diamond-cubic germanium in Fd-3m, Ag substitutional (Ag_Ge), at the measured lattice, charge -2, spin 1/2, about Cs symmetry, nucleus: Ge with 4 Ge at 2.45 to 2.46 Å, 4.01 Å from the atom with the most spin, mean of 2 alike by DD-PBE0 on HSE06 geometries (remark: probably depends on the cell's size; sensitive to the k-mesh) → integrated spin magnetization in the atom's Voronoi volume 0.031 electrons